DFT results

optB88-vdW gives the (001) IrGe4 surface (space group Ccce) (5.7 Å thick layer) a WF of 4.27 eV. hybrid DFT (HSE06) predicts that the (110) surface of Hf2Zr2TiN5 (space group I4mm) (6.7 Å film) has a WF of 2.11 eV. DFT (PBEsol) gives the (101) Ir2AuSi2 surface (space group I4/mmm) (6.9 Å thick layer) a WF of 4.57 eV. DFT (PBEsol) predicts that a thin film exposing the (100) face of AuAg4In (thickness t ≈ 13 Å (ordered-cell indices), Pd substitution at the outermost Ag sites) has a WF of 4.77 eV. DFT (PBEsol) gives the (010) CuGe2As3 surface (space group Imm2) (17.7 Å thick layer) a WF of 4.67 eV. hybrid DFT (HSE06) predicts that the (100) Ba2Fe2OSe2F2 surface (space group I4/mmm) (8.2 Å thick layer) has a WF of 3.21 eV. r²SCAN+D3(BJ) gives the (100) CaPdAgSi2 surface (space group I-4m2) (8.4 Å thick layer) a WF of 4.02 eV. DFT (PBEsol) gives the (010) Ag4Al3 surface (space group Cm) (7.4 Å thick layer) a WF of 4.20 eV. DFT (LDA) predicts that the (010) surface of CaAuInGa (space group Cmc21) (5.3 Å film) has a WF of 2.97 eV. DFT (PBEsol) predicts that the (100) VMoTaO6 surface (space group P-421m) (4.8 Å thick layer) (remark: doubtful) has a WF of 5.03 eV. r²SCAN+rVV10 predicts that the (10-11) ScCr6Ge6 surface (space group P6/mmm) (11.5 Å thick layer) (remark: doubtful: the cells may be in different spin or electronic states, so their differences needn't come from the stated change) has a WF of 4.70 eV. optPBE-vdW predicts that the (100) surface of BaPt4Si4 (space group I4/m) (12.7 Å film) has a WF of 4.39 eV. AM05 predicts that the (110) LaScZn2 surface (space group P4/mmm) (9.7 Å thick layer) has a WF of 2.58 eV. DFT (r2SCAN) gives the (110) surface of Nb5Mo3 (space group P4/mmm) (4.5 Å film) a WF of 4.45 eV. DFT (PBEsol) gives the (010) ZrPt4Pd surface (space group Cmcm) (11.9 Å thick layer) a WF of 4.81 eV. DFT (PBEsol) gives the (110) TaPt8 surface (space group I4/mmm) (17.7 Å thick layer) a WF of 5.46 eV. DFT (r2SCAN) gives the (100) CaGa4 surface (space group I4/mmm) (6.5 Å thick layer) a WF of 4.15 eV. hybrid DFT (HSE06) gives the (11-20) surface of MgHfSn2 (space group R-3m) (8.3 Å film) a WF of 3.85 eV. r²SCAN+rVV10+SOC gives the (001) VW2 surface (space group I4/mmm) (13.9 Å thick layer) a WF of 4.34 eV. BLYP predicts that the (11-20) Ba6NiCu surface (space group P-31c) (7.6 Å thick layer) has a WF of 0.56 eV. HISS predicts that a thin film exposing the (101) face of SrRuGa (thickness t ≈ 8 Å (ordered-cell indices), Sn substitution at the outermost Ga sites) (remark: doubtful: this k-mesh is coarse for a metal) has a WF of 4.02 eV. DFT (PBEsol) gives the (10-10) Mg2Cu3P surface (space group P63/mmc) (8.6 Å thick layer) a WF of 3.84 eV. DFT (PBEsol) gives a thin film exposing the (110) face of CoPt5 (approx. thickness: 8 Å, orientation: {100} (parent cubic basis), substitution: Fe for outermost Co) a WF of 5.53 eV. WC predicts that the (100) BaPtPdIn2 surface (space group P4/nmm) (4.7 Å thick layer) has a WF of 2.42 eV.